At the r2SCAN+rVV10 level, BeSn2N2 (P21) shows a calculated bandgap of 0.11 eV.

At the r2SCAN meta-GGA level, Nb2Cr4C3 (P4mm) shows a calculated bandgap of 0.00 eV.

According to r2SCAN+rVV10, K2NiC25N(PF6)F4 (P1) has a calculated bandgap of 0.00 eV.

At the HSE06 hybrid DFT level, Zn3TeSe2 (Imm2) shows a calculated bandgap of 2.12 eV.

According to r2SCAN+rVV10, AlNbMoO7 (C2/m) has a calculated bandgap of 3.07 eV.

According to HSE06 hybrid DFT, FeScGaIrO6 (P31m) has a calculated bandgap of 1.79 eV.

According to r2SCAN meta-GGA, BiGaO3 (Pm-3m) has a calculated bandgap of 1.81 eV.

At the r2SCAN+rVV10 level, Li2YbGeTe4 (I-42m) shows a calculated bandgap of 0.00 eV.

At the HSE06 hybrid DFT level, Bi2Mg9Te6 (I213) shows a calculated bandgap of 2.00 eV.

According to r2SCAN meta-GGA, CrVSiO5 (C2/c) has a calculated bandgap of 0.94 eV.

At the HSE06 hybrid DFT level, Cu2CdGeTe4 (I-42m) shows a calculated bandgap of 0.68 eV.

According to r2SCAN meta-GGA, NiCrO3 (R-3) has a calculated bandgap of 0.24 eV.

According to HSE06 hybrid DFT, Sr2ZnCoO4 (P3121) has a calculated bandgap of 2.89 eV.

According to r2SCAN meta-GGA, YCoIn2 (C2/m) has a calculated bandgap of 0.00 eV.

At the HSE06 hybrid DFT level, MnN2 (Pa-3) shows a calculated bandgap of 0.00 eV.

According to r2SCAN meta-GGA, ErFe3N4 (Cm) (remark: 4f levels left out) has a calculated bandgap of 0.00 eV.

Measurements on PbCrO4 (P21/c) find a band gap of 2.3 eV. At the HSE06 hybrid DFT level, barite-type lead chromate shows a calculated bandgap of 2.96 eV.

According to r2SCAN meta-GGA, KAl2TaO6 (C2/m) (nonmagnetic calculation) has a calculated bandgap of 3.70 eV.

According to r2SCAN meta-GGA, Na2GaBO4 (P21/c) has a calculated bandgap of 4.34 eV.

According to r2SCAN meta-GGA, Fe3Co4Al (R-3m) has a calculated bandgap of 0.00 eV.

According to an optimally tuned hybrid with spin-orbit coupling, barium zirconium selenide (Pnma) has a calculated bandgap of 1.22 eV.

At the r2SCAN meta-GGA level, Mg5VO6 (R-3m) shows a calculated bandgap of 1.86 eV.

According to LAK, Ba2Mg3ZnP4 (P-3m1) has a calculated bandgap of 1.56 eV.

According to r2SCAN meta-GGA, Be19SiN10S2 (P63/mmc) has a calculated bandgap of 2.39 eV.